First-principles data

NaLiTe(100) surface [P4/nmm, tetragonal], 13.4 Å slab / r2SCAN / E_vac − E_VBM: 4.8 eV
Sb2S2Te [R-3m], sheet, 1 layer / PBEsol+D3 / E_vac − E_VBM: 5.9 eV
WMoO6 [Pm, monoclinic], 2D sheet, 1-layer slab / HSE06 (remark: doubtful) / E_vac − E_VBM: 9.3 eV
NaAgIn2Te4(100) surface [I-42m, tetragonal], 6.4 Å slab / r2SCAN+rVV10 / E_vac − E_VBM: 4.8 eV
Cu2InAlSe4 [I-42m], (100) surface, 14.2 Å film / HSE06 / E_vac − E_VBM: 5.1 eV
CuC4N2H4Cl2 [C2/m, monoclinic], 2D sheet, 1-layer slab / HISS / E_vac − E_VBM: 7.4 eV
Mg2Cd3SSe4 [R3m], (11-20) surface, 8.4 Å film / TASK / E_vac − E_VBM: 6.2 eV
HgZnS2(010) surface [Pna2_1, orthorhombic], 11.9 Å slab / PBEsol / E_vac − E_VBM: 5.8 eV
barium polonide(110) surface [Fm-3m, cubic], 7.5 Å slab / PBEsol / E_vac − E_VBM: 3.5 eV
TlFeBr4(001) surface [Pnna, orthorhombic], 10.1 Å slab / PBEsol (remark: not the ground state) / E_vac − E_VBM: 6.5 eV
LiFeSn2O6 [C2/c], (001) surface, 11.0 Å film / PBEsol (remark: not the ground state) / E_vac − E_VBM: 6.4 eV
GaGeSe [R-3m, rhombohedral], 2D sheet, 1-layer slab / HISS / E_vac − E_VBM: 5.6 eV